Computed values

Al3AsTe3 (Cm), (001) surface
functional: r2SCAN+rVV10
ionisation energy I at the semilocal level: 5.04 eV
semilocal EA: 4.21 eV

nickel digermanide (NiGe2) (Fm-3m), (1 1 1) surface plane
functional: learned potential, on a structure that it relaxed and DFT didn't
MLIP adsorption energy E_ads of H at the MLIP-relaxed geometry: 0.25 eV
MLIP adsorption energy of CO (MLIP-relaxed structure): -0.27 eV
ΔE_H* − ΔE_CO* (ML potential, structure optimized with the same potential): 0.51 eV

Li2TeO4 (P-1)
functional: r2SCAN meta-GGA
net magnetic moment μ: 0.00 μB per atom

La1 Ta7 W2 (P4/nmm)
functional: r2SCAN meta-GGA
D_calc: 15.35 g/cm³
signed distance to the hull of all other phases (positive above): 84 meV atom⁻¹
E_coh: 7.52 eV per atom
density of states at the Fermi level: 1.12 per eV per atom

zirconium(I) fluoride (ZrF) (R-3m)
functional: r2SCAN+rVV10
D_calc: 5.60 g/cm³
signed distance to the hull of all other phases (positive above): 64 meV atom⁻¹
E_coh: 5.92 eV per atom
density of states at the Fermi level: 0.21 per eV per atom

fergusonite lanthanum orthoniobate (C2/c)
functional: PET-OMat, on slabs that it relaxed and DFT didn't
average surface energy of the equilibrium crystal shape from slabs relaxed only with a machine-learning potential: 0.73 J m-2
Wulff area fraction of the predominant crystal form, from slabs optimized solely with a machine-learned interatomic potential: 29 %
flatness of the equilibrium crystal shape from slabs relaxed only with a machine-learned interatomic potential: 1.39
Wulff shape elongation (slabs relaxed with an MLIP only): 1.07
sphericity of the equilibrium crystal shape (MLIP-only slab relaxation): 0.91

Al1 Li1 Re1 (P4/nmm)
functional: r2SCAN meta-GGA
net magnetic moment μ: 0.00 μB per atom

ZrO2: monoclinic ZrO2 with 1 H added, in charge state +1, structure a56bd7
functional: r2SCAN meta-GGA
energy change from the start: -0.70 eV

B-type CoSi2/Si (1/3 P in plane 0, doping 3 × 10²⁰ cm⁻³)
functional: DFT (PBE)
separation work: 2.44 J m-2

Cu1 N1 Ra1(1 1 0) slab (Cmcm)
functional: r2SCAN+rVV10
surface formation energy: 0.48 J m-2

P1 Pt1 Y1 (P-6m2)
functional: r2SCAN meta-GGA
net magnetic moment μ: 0.00 μB per atom

MoS2: monolayer MoS2 with 1 Cl, 1 N and 1 H added, and 1 S removed, structure a8aef5
functional: r2SCAN meta-GGA
energy change from the start: -6.15 eV